{"formula": "Cr₂CaSrO₈", "sg": "#119", "xc": "DFT (r2SCAN)", "mean phonon frequency ⟨ω⟩ for Sr atoms [cm-1]": 154, "mean phonon frequency ⟨ω⟩ for Ca atoms [cm-1]": 181, "mean phonon frequency ⟨ω⟩ for Cr atoms [cm-1]": 454, "mean phonon frequency ⟨ω⟩ for O atoms [cm-1]": 433}
{"formula": "rhombohedral ZnPrPO", "xc": "DFT (r2SCAN)", "r.m.s. amplitude of thermal vibration of O along the c-axis at T = 298 K [Å]": 0.079, "rms vibrational amplitude of oxygen in a direction perpendicular to c at 298 K [Å]": 0.081}